Simulation summary

## trigonal potassium hexafluororhodate(IV) (P-3m1)
r2SCAN results
remark: doubtful
calculated VBM–CBM gap: 0.28 eV

## rhombohedral AuCrTe₂(11-20) surface (R-3m), 9.9 Å thick film
LDA results
remark: doubtful: it includes the strain energy of another functional's geometry
surface energy γ: 0.55 J m⁻²

## Sc₃SiSe, slab model of the (100) surface, film thickness ~15 Å, plane indexed on the ordered lattice
MS0 results
E_vac − EF: 2.93 eV

## orthorhombic copper germanate (Pmma), freestanding sheet, layer number N = 1
HSE06+D3(BJ) results
remark: not the ground state
CBM depth below vacuum: 4.67 eV